Calculated properties

binary-encounter-Bethe (BEB) theory on Hartree-Fock orbitals with an ωB97M-V threshold gives gaseous BiF (name: bismuth monofluoride) (remark: not checked against measurements) a total electron-impact ionization cross section at 10 eV of 0.529 Å², a total electron-impact ionization cross section at 12 eV of 1.14 Å², a total electron-impact ionization cross section at 15 eV of 1.86 Å², a total electron-impact ionization cross section at 20 eV of 3.01 Å², a total electron-impact ionization cross section at 30 eV of 4.49 Å² and a total electron-impact ionization cross section at 50 eV of 5.44 Å².
binary-encounter-Bethe (BEB) theory on Hartree-Fock orbitals with an ωB97M-V threshold gives gaseous Hf(SiH3)(OMe)3 (name: trimethoxo(silyl)hafnium) (remark: not checked against measurements; Hartree-Fock's electronic state may differ from DFT's) a total electron-impact ionization cross section at 10 eV of 0.337 Å², a total electron-impact ionization cross section at 12 eV of 0.861 Å², a total electron-impact ionization cross section at 15 eV of 3.07 Å², a total electron-impact ionization cross section at 20 eV of 7.27 Å², a total electron-impact ionization cross section at 30 eV of 13.9 Å² and a total electron-impact ionization cross section at 50 eV of 19.5 Å².
binary-encounter-Bethe (BEB) theory on Hartree-Fock orbitals with an ωB97M-V threshold predicts that gaseous FeO (name: iron monoxide) (remark: not checked against measurements; its ionization threshold is unsure; Hartree-Fock's electronic state may differ from DFT's) has a total electron-impact ionization cross section at 10 eV of 0.191 Å², a total electron-impact ionization cross section at 12 eV of 0.467 Å², a total electron-impact ionization cross section at 15 eV of 1.01 Å², a total electron-impact ionization cross section at 20 eV of 1.91 Å², a total electron-impact ionization cross section at 30 eV of 3.16 Å² and a total electron-impact ionization cross section at 50 eV of 4.23 Å².
binary-encounter-Bethe (BEB) theory on Hartree-Fock orbitals with an ωB97M-V threshold predicts that gaseous SnH2I2 (name: dihydridodiiodotin) (remark: not checked against measurements) has a total electron-impact ionization cross section at 10 eV of 0.114 Å², a total electron-impact ionization cross section at 12 eV of 1.44 Å², a total electron-impact ionization cross section at 15 eV of 4.40 Å², a total electron-impact ionization cross section at 20 eV of 8.39 Å², a total electron-impact ionization cross section at 30 eV of 12.7 Å² and a total electron-impact ionization cross section at 50 eV of 15.0 Å².